## SrPd3Au2 (#191)
r2SCAN meta-GGA results
lattice constant a: 5.523 Å
c: 4.466 Å

## Y3PdIn5 (#157), neutral In vacancy (12-fold site), 27-atom supercell, referenced to the pure elements
r²SCAN+SOC results
remark: doubtful: it includes the strain energy of another functional's geometry
E_f: 1.76 eV

## Sc3GaO (#63), (1 1 0) surface plane, d_slab = 12.7 Å
SevenNet-l3i5 (machine-learned potential) results
γ_surf: 0.85 J m-2

## Mg8S6TeSe (#121)
DFT-LDA results
directional harmonic mean hole mass ⟨1/mh*⟩⁻¹: 0.803 m_e

## Ba3Hf2VO9 (#164), neutral interstitial Cu, 30-atom simulation cell
r2SCAN meta-GGA results
remark: doubtful
electronic DOS in a window of about ±0.4 eV centered on the Fermi energy: 0.136 states/eV per atom

## D03 Mn3Si, Cd-for-Mn substitution (next to 4 Mn and 4 Si), 1 in every 24 substituted
DFT (PBEsol) results
remark: doubtful
electronic DOS in a window of about ±0.4 eV centered on the Fermi energy: 0.901 states/eV per atom
DOS spin polarization near EF: 53.33 %
total spin magnetic moment of the cell: 12.04 μ_B
largest atomic spin magnetic moment: 2.265 μ_B

## Ag3ZnIn3 (#194), (0001) surface plane, d_slab = 8.9 Å
HISS results
calculated bandgap energy: 0.00 eV

## InGa5N5Sb (#156), neutral Ga vacancy (site 3 of 5), 36-atom simulation cell
r2SCAN meta-GGA results
electronic DOS in a window of about ±0.4 eV centered on the Fermi energy: 0.294 states/eV per atom

## Sr2Pd4CuSi3 (#115), neutral Cu-on-Si antisite (5-fold site), 30-atom simulation cell
r2SCAN meta-GGA results
mean radial shift ⟨Δr⟩ of the defect's first neighbours (negative if inward): 0.136 Å
greatest distance moved by any host atom: 0.342 Å

## Ba2Pd6SiP (#166)
HSEsol results
electronic DOS in a window of about ±0.4 eV centered on the Fermi energy: 0.308 states/eV per atom

## BaAuAgGe2 (#119), (1 0 0) surface plane, d_slab = 6.9 Å
r²SCAN+SOC results
calculated bandgap energy: 0.00 eV

## Sc2Fe3Al (#194), (10-10) surface plane, d_slab = 12.9 Å
HSE06 hybrid DFT results
calculated bandgap energy: 0.00 eV

## BeCd2SeTe2 (I-4m2), (100) surface, 10.6 Å film
DFT (PBEsol) results
γ_surf: 0.33 J m-2

## LaZnAl (Pnma), (010) surface, 9.3 Å film
DFT (PBEsol) results
electronic DOS in a window of about ±0.2 eV centered on the Fermi energy: 0.630 states/eV per atom

## LaSc2NO2 (#164), neutral interstitial C, 54-atom supercell, referenced to the pure elements
OFR2 results
remark: doubtful: it includes the strain energy of another functional's geometry
E_f: 3.77 eV

## Ge2N2O (#36)
DFT-LDA results
E_form: -0.79 eV atom⁻¹

## Ti3MoAl2 (#164), (10-10) surface plane, d_slab = 3.9 Å
HSE06 hybrid DFT results
work function φ: 4.06 eV

## SrB2PbO6 (#148), neutral Sr vacancy, 40-atom supercell, referenced to the pure elements
HSE06 hybrid DFT results
remark: doubtful: it includes the strain energy of another functional's geometry
E_f: 12.34 eV

## FeN2 (Pnnm), (010) surface, 11.4 Å film
r2SCAN meta-GGA results
γ_surf: 1.39 J m-2

## WMoGeSi3 (#99), Sn-for-Si substitution (next to 4 Ge, 1 Mo, 1 Si and 4 W), 1 in every 12 substituted
PET-MAD-S 1.6 (machine-learned potential) results
ΔE_sub: 1.93 eV

## Mo2Ru5 (#166), (0001) surface plane, d_slab = 15.5 Å
EV93 results
electronic DOS in a window of about ±0.2 eV centered on the Fermi energy: 1.149 states/eV per atom

## TaNbC (#156), vanadium-for-Nb substitution, with 11.1% vanadium
DFT (PBEsol) results
electronic DOS in a window of about ±0.4 eV centered on the Fermi energy: 0.396 states/eV per atom

## AuAl (Pnma), (100) surface, 15.5 Å film
DFT-LDA results
electronic DOS in a window of about ±0.2 eV centered on the Fermi energy: 0.284 states/eV per atom

## Pb5SSe2Te2 (#71), (1 0 0) surface plane, d_slab = 8.8 Å
DFT (PBEsol) results
CBM depth below vacuum: 3.92 eV